First-principles data

When RuO4 adsorbed on a full inhibitor layer of 1,2,4-triazole (bound by triazole + OH* → C2H2N3* + H2O; 3.4 per nm²), less one molecule per cell, on amorphous SiO2 with 4.1 OH per nm² (1.45 nm² cell) is calculated with optB88-vdW//r²SCAN+rVV10 (remark: not checked against measurements; one patch of a glass that a learned potential made; the slab has a lower form), the molecular adsorption energy (negative if bound) is -0.57 eV.